DFT results

| Crystal | Symmetry | System | Functional | E_f [eV atom⁻¹] |
|---|---|---|---|---|
| Cs6Mo2O9 | Fm-3m | no spin | PBE | -1.9 |